First-principles data

| crystal | symmetry | case | functional | result |
|---|---|---|---|---|
| Y2Ru2Zn | Immm | - | HSE06 hybrid DFT | DOS near EF (about ±0.2 eV) 0.454 states/eV per atom |
| MoCo | P4/mmm | - | DFT (PBEsol) | DOS near EF (about ±0.2 eV) 0.638 states/eV per atom; ⟨vF⟩ 5.316 10⁵ m/s |
| W2SiGe | Cmmm | - | DFT-LDA | DOS near EF (about ±0.2 eV) 0.686 states/eV per atom; ⟨vF⟩ 6.435 10⁵ m/s |
| GaGe | P4/nmm | - | HSE06 hybrid DFT | DOS near EF (about ±0.2 eV) 0.394 states/eV per atom |
| WNiB | Cmcm | - | DFT (PBEsol) | DOS near EF (about ±0.2 eV) 0.494 states/eV per atom; GH 157.4 GPa; VRH-averaged elastic modulus E 403.7 GPa; polarization-averaged intraband plasma energy 5.022 eV; ⟨ρλ⟩ (orientational average) 9.720 10⁻¹⁶ Ω m²; Poisson's ratio (Voigt–Reuss–Hill average) 0.282 |
| Fe2Ni3Ag | P4/mmm | - | DFT (PBEsol) | DOS near EF (about ±0.2 eV) 0.781 states/eV per atom; spin polarization around the Fermi energy -53.89 %; GH 76.35 GPa; VRH-averaged elastic modulus E 202.2 GPa; elastic stiffness constant C11 331.8 GPa; elastic stiffness constant C12 88.93 GPa |
| Ru3Zn | I4/mmm | - | HSE06 hybrid DFT | DOS near EF (about ±0.2 eV) 0.783 states/eV per atom; ⟨vF⟩ 5.333 10⁵ m/s; GH 102.9 GPa; VRH-averaged elastic modulus E 274.4 GPa; elastic stiffness constant C11 367.1 GPa; elastic stiffness constant C12 263.6 GPa |
| HfTi2Mo | Immm | at the lattice parameters of HfTi2Cr | AM05 | DOS near EF (about ±0.2 eV) 1.112 states/eV per atom; ⟨vF⟩ 3.163 10⁵ m/s |
| 2H-tantalum disulphide | P63/mmc | +3% uniaxial deformation along [11-20], cell otherwise fixed | r2SCAN+D3(BJ) | DOS near EF (about ±0.2 eV) 0.792 states/eV per atom; strain energy 10.52 meV/atom; stress along the uniaxial loading direction (positive for tension) 5.780 GPa |
| CoAl7 | Fm-3m | at the lattice parameters of CoPd7 | r2SCAN meta-GGA | DOS near EF (about ±0.2 eV) 0.509 states/eV per atom; maximum local spin moment 0.238 Bohr magnetons |
| RhAg4 | I4/m | ε_[001] = -1.2%, uniaxial | r2SCAN+rVV10 | DOS near EF (about ±0.2 eV) 0.424 states/eV per atom |
| Fe4Ir | I4/m | - | DFT (PBEsol) | DOS near EF (about ±0.2 eV) 0.956 states/eV per atom; spin polarization around the Fermi energy 2.88 %; GH 104.2 GPa; VRH-averaged elastic modulus E 268.4 GPa; elastic stiffness constant C11 347.2 GPa; elastic stiffness constant C12 128.5 GPa |